Simulation summary

We ran PBEsol+D3(BJ) on As at the S position (site 1 of 2) in orthorhombic Mg$_4$S$_2$SeTe (space group Imma) (substituted fraction x = 1/8) (remark: doubtful) and found that its total spin moment m$_s$ of the cell is 0.199 Bohr magnetons and its maximum local spin moment is 0.102 Bohr magnetons. We ran r²SCANh on Sn substituting for Sb in K2Sb2Al2O7 (space group P-3m1) (1 in 4) and found that its total spin moment m$_s$ of the cell is 1 Bohr magnetons and its maximum local spin moment is 0.376 Bohr magnetons.